reactant-side complex (gas-phase protolysis, ScCl₂F + HF → ScClF₂ + HCl), S = 0
functional: ωB97X-D3(BJ)
Sc-Cl distance (bond that the reaction breaks): 2.37 Å
Sc-Cl Mayer bond order (bond that the reaction breaks): 0.83
H-F distance (bond that the reaction breaks): 0.97 Å
H-F Mayer bond order (bond that the reaction breaks): 0.81
Sc-F distance (bond that the reaction forms): 2.20 Å
Sc-F Mayer bond order (bond that the reaction forms): 0.29